When filled skutterudite CeOs$_{4}$P$_{12}$ is calculated with r²SCAN, the net magnetic moment is 0.00 μB per atom.

When barium copper bismuth arsenide (BaCuBiAs) in #139 is calculated with r2SCAN+rVV10, the net magnetic moment is 0.00 μB per atom.

We ran r2SCAN+rVV10 on KAuSe2 in P4/mbm and found that its net magnetic moment is 0.00 μB per atom.

We ran r²SCAN on Zr3C2 in R-3c and found that its net magnetic moment is 0.00 μB per atom.

When palladium gold hydride (Pd$_{2}$AuH$_{2}$) in #44 is calculated with r²SCAN, the net magnetic moment is 0.00 μB per atom.

When thallium yttrium oxide (TlY$_{2}$O$_{2}$) in #139 is calculated with r²SCAN, the net magnetic moment is 0.00 μB per atom.

We ran r2SCAN+rVV10 on Bi2O3 in C2/c and found that its net magnetic moment is 0.00 μB per atom.

When ThGe$_{2}$O$_{6}$ in #155 is calculated with GGA-PBEsol, the net magnetic moment is 0.00 μB per atom.

We ran r2SCAN+D4 on lutetium bismuth sulfide (LuBiS$_{3}$) in #161 and found that its net magnetic moment is 0.00 μB per atom.

When PbSnI4 in Pmc21 is calculated with rev-vdW-DF2, the net magnetic moment is 0.00 μB per atom.

When NaAlMoO5 in Cc is calculated with r²SCAN, the net magnetic moment is 0.00 μB per atom.

We ran r2SCAN+rVV10 on LiCaBS$_{3}$ in #190 and found that its net magnetic moment is 0.00 μB per atom.

When KZr2Te6 in Immm is calculated with r2SCAN+rVV10, the net magnetic moment is 0.00 μB per atom.

When calcium copper iodide (Ca$_{2}$Cu$_{2}$I) in #187 is calculated with GGA-PBE, the net magnetic moment is 0.00 μB per atom.

We ran r²SCAN on sodium gallium aluminum fluoride (Na$_{3}$GaAl$_{2}$F$_{12}$) in #5 and found that its net magnetic moment is 0.00 μB per atom.

When MnSbSe2I in C2/m is calculated with r2SCAN+rVV10, the net magnetic moment is 0.00 μB per atom.

When AgBi$_{3}$O$_{4}$Cl$_{2}$ in #38 is calculated with r²SCAN, the net magnetic moment is 0.00 μB per atom.

When barium zinc hydride (BaZnH) in #129 is calculated with r2SCAN+rVV10, the net magnetic moment is 0.00 μB per atom.

When intermetallic U$_{4}$PdGa$_{12}$ in #229 is calculated with r²SCAN, the net magnetic moment is 0.00 μB per atom.

We ran r²SCAN on magnesium beryllium phosphide (Mg$_{5}$BeP$_{4}$) in #164 and found that its net magnetic moment is 0.00 μB per atom.

We ran r2SCAN+rVV10 on RbSbS2 in C2/c and found that its net magnetic moment is 0.00 μB per atom.

When thallium iron selenide (TlFeSe$_{2}$) in #122 is calculated with r²SCAN, the net magnetic moment is 0.00 μB per atom.

When Mg2SiTe4 in I-4 is calculated with r2SCAN+rVV10, the net magnetic moment is 0.00 μB per atom.

We ran rev-vdW-DF2 on lead chloride iodide in #63 and found that its net magnetic moment is 0.00 μB per atom.

We ran GGA-PBE on CsNa2Bi in R-3m and found that its net magnetic moment is 0.00 μB per atom.

We ran r2SCAN+rVV10 on Li$_{2}$Zr(CN$_{2}$)$_{3}$ in #167 and found that its net magnetic moment is 0.00 μB per atom.

When intermetallic Li$_{2}$BaSrBi$_{2}$ in #187 is calculated with r2SCAN+rVV10, the net magnetic moment is 0.00 μB per atom.

We ran rev-vdW-DF2 on antifluorite potassium bromoplatinate and found that its net magnetic moment is 0.00 μB per atom.

We ran r²SCAN on barium strontium indium oxide (BaSrIn$_{2}$O$_{5}$) in #123 and found that its net magnetic moment is 0.00 μB per atom.

We ran r²SCAN on BaC4O4 in I-4m2 and found that its net magnetic moment is 0.00 μB per atom.

We ran r2SCAN+rVV10 on CdSbO2Br in P21/m and found that its net magnetic moment is 0.00 μB per atom.

When HfTiBN in #63 is calculated with r²SCAN, the net magnetic moment is 0.00 μB per atom.